Crystal & Case & Functional & Remark & Quadrupole coupling C_Q of ⁶⁷Zn [MHz] & Field-gradient asymmetry η \\
\hline
amorphous InGaZnO4 of low density (5.24 g/cm³) & Zn atom (bonded to 3 O at 1.86 to 1.93 Å), defect-free, quenched sample 1 & DFT (r2SCAN) & such values missed their lab check; a learned potential made the glass & 50.1 & 0.44 \\